Computed values

Crystal	Symmetry	Functional	K0 [GPa]
Nb4W2Mo3	P-3m1	r2SCAN	239
La₃MgBi₅	P6₃/mcm, #193	r2SCAN	53
Zn₁₅Hf₁₆RuO₄₈	P1, #1	r2SCAN	191
Zr5SnSb3	P63/mcm	r2SCAN	114